{"formula": "S diffusion along the (202̄1)[12̄10] symmetric tilt grain boundary in hcp Ru", "xc": "GGA-PBEsol", "remark": "the same calculation in r2SCAN missed its lab check", "E_seg relative to the most stable bulk Ru site (negative = bound) [eV]": -1.59}
{"formula": "Al diffusion along the coincidence interface of Ru(0001) with N-terminated TiN(111)", "case": "matched at 16:13 surface cells, rotated by 13.9°, TiN strained by 0.3% and 0.3%", "xc": "GGA-PBEsol", "remark": "the same calculation in r2SCAN missed its lab check; an idealized interface", "E_seg relative to the most stable bulk Ru site (negative = bound) [eV]": -1.00}